Computed values

chromium(III) oxychloride (CrOCl) (Pmmn) / r2SCAN+rVV10 (remark: the magnetic order is undecided) / magnetic moment 1.00 μB per atom
LuKI4 (P2/c) / HSEsol / magnetic moment 0.00 μB per atom